| Formula | Case | Theory | Remark | Segregation energy from the same defect in bulk TiSi2 (negative if bound) [eV] |
|---|---|---|---|---|
| diffusion of the pair of substitutional S and a vacancy on Si sites along the coincidence interface of C54 TiSi2(001) with Si-terminated 3C-SiC(111) | coincidence cell of 3:7 surface cells, in-plane misorientation 10.7°, SiC slab strained by 1.6% and 1%, a axis shortest and c axis longest | DFT-r2SCAN | this method missed its lab check; an idealized interface | -2.49 |
| diffusion of the pair of substitutional S and a vacancy on Si sites along the (131) twin boundary in C54 TiSi2 | with a the shortest axis and c the longest | DFT-PBEsol | not checked against measurements | -1.38 |